When Ti₈C₂N₃ (C2/m) (under biaxial strain of +0.75% in the (001) plane) is calculated with DFT-r2SCAN, the calculated electronic band gap is 0.00 eV.

We ran MS-PBEl on Al₂FeCu₂ (I4/mmm) (remark: doubtful: it includes the strain energy of another functional's geometry) and found that its E_form is -0.31 eV/atom.

We ran WC on NbCo6Ag5 (Cmmm) and found that its electronic DOS in a window of about ±0.4 eV centered on the Fermi energy is 1.227 states/eV per atom, its near-EF spin polarization is -67.75 % and its highest spin moment of any atom is 1.331 Bohr magnetons.

When Cd2HfTiO6 (R3) is calculated with DFT-r2SCAN, the CBM effective mass is 0.97 m0.

We ran rev-vdW-DF2 on TiSnTe₄ (Cmc2₁) and found that its electronic DOS in a window of about ±0.4 eV centered on the Fermi energy is 0.315 states/eV per atom.

When wurtzite CdO (P63mc) (started as wurtzite) is calculated with M05, the calculated minimum direct band gap is 2.329 eV. Experiment gives CdO (Fm-3m) a smallest direct gap of 2.22 eV (polycrystal, optical, degenerate n-type, annealed at 800 C, Burstein shifted, photocurrent spectroscopy).

When Ti₅CrN₆ (C2/m) is calculated with vdW-DF2 (remark: not the ground state), the electronic DOS in a window of about ±0.4 eV centered on the Fermi energy is 0.500 states/eV per atom, the near-EF spin polarization is 9.51 % and the highest spin moment of any atom is 1.967 Bohr magnetons.

We ran DFT-r2SCAN on Ti2TaFe (I4/mmm) and found that its electronic DOS in a window of about ±0.2 eV centered on the Fermi energy is 0.993 states/eV per atom, its near-EF spin polarization is -6.11 % and its highest spin moment of any atom is 1.257 Bohr magnetons.

We ran DFT-r2SCAN on TiCo₂IrSi₅ (P3m1) and found that its E_form is -0.52 eV/atom.

We ran DFT-r2SCAN on Ge₇Si (P4̄m2) (+2% [100] uniaxial strain) and found that its lowest zone-centre optic mode frequency (negative when imaginary) is 75.85 cm-1.

We ran PET-OMAD-S (machine-learned potential) on Sn₇Ge₅ (Cm) and found that its arithmetic mean of the Voigt and Reuss shear moduli is 14.60 GPa, its isotropic Young's modulus in the Voigt–Reuss–Hill (VRH) scheme is 40.49 GPa, its ν (Hill average) is 0.387, its longitudinal sound velocity vl (polycrystalline) is 3.340 km s⁻¹, its shear sound speed (polycrystalline) is 1.437 km s⁻¹ and its elastic Debye temperature θD is 169.1 K.

When Rb4WO5 (I4) is calculated with AM05, the CBM effective mass is 0.58 m0.

When Fr₂NiH₄ (I4/mmm) (at p = 4.5 GPa) is calculated with DFT-HSE06, the dilatation ΔV/V is -20.90 %.

We ran MS2 on Ti₆GaSi (P6̄m2) and found that its electronic DOS in a window of about ±0.2 eV centered on the Fermi energy is 0.671 states/eV per atom.

When Ga₇P₂As₄Sb (R3m) is calculated with DFT-r2SCAN (remark: doubtful: the gap is so narrow that the bands may be inverted), the CBM effective mass is 0.09 m0.

We ran DFT-PBEsol on V₂Ir₃Zn (P4/mmm) and found that its electronic DOS in a window of about ±0.2 eV centered on the Fermi energy is 0.886 states/eV per atom.

When Mo₂SSe₃ (P3m1) (under biaxial strain of -3% in the (0001) plane) is calculated with rev-vdW-DF2, the calculated electronic band gap is 0.86 eV.

We ran DFT-r2SCAN on Al₂CS (P4̄m2) and found that its orientationally averaged effective hole mass (harmonic average) is 0.488 m0.

We ran PBEsol+D3(BJ) on Zn₂Sn₂SiO₈ (C2/m) (remark: doubtful) and found that its orientationally averaged effective hole mass (harmonic average) is 3.567 m0.

We ran MACE-MPA-0 (machine-learned potential) on Eu₂Zn₇Al (P4̄m2) (+1% [110] uniaxial strain) and found that its strain energy per atom is 0.310 meV/atom and its longitudinal stress in uniaxial tension (+) or compression (−) is 0.493 GPa.

We ran HSE06+D3 on C₂₈H₁₀F₈Te₄ (P2₁/c) and found that its CBM effective mass is 2.49 m0.

When BaNiS₃ (P6₃/mmc) is calculated with DFT (LDA) (remark: doubtful: it includes the strain energy of another functional's geometry), the E_form is -1.22 eV/atom.

We ran TASK on CuGaSi2O6 (R3) (+2% biaxial strain in the (0001) plane) (remark: doubtful) and found that its orientationally averaged effective hole mass (harmonic average) is 4.654 m0.

When Y8CoAg2 (C2/m) (-0.75% uniaxial strain along [001]) is calculated with MACE-MPA-0 (machine-learned potential), the strain energy per atom is 0.246 meV/atom and the longitudinal stress in uniaxial tension (+) or compression (−) is -0.399 GPa.

When Ca₃HfTiO₇ (I4mm) (at p = 4 GPa) is calculated with DFT-r2SCAN, the orientationally averaged effective hole mass (harmonic average) is 1.334 m0.

When Mo₃WS₁₂ (Cm) is calculated with DFT (LDA), the calculated minimum direct band gap is 0.609 eV.

We ran PET-OMAD-S (machine-learned potential) on Sc₂InGa₂N₅ (I4mm) (remark: without LO-TO splitting) and found that its maximum zone-center phonon frequency (no LO-TO splitting) is 698 cm-1.

When Ga₄Se₃S (P6₃mc) is calculated with SOGGA11-X, the calculated electronic band gap is 3.61 eV.

We ran TPSS on Bi₂Si₃O₉ (P6₃/m) and found that its CBM effective mass is 0.84 m0.

We ran DFT-HSE06 on PdCoIn4 (P4/mmm) and found that its E_form is -0.12 eV/atom.

When Y₂Co₅As₂ (P4/mmm) is calculated with DFT-HSE06, the magnetic moment per atom is 0.65 μ_B/atom.

We ran DD-RSH-CAM on CaTiGe2O7 (C2) and found that its calculated electronic band gap is 6.79 eV.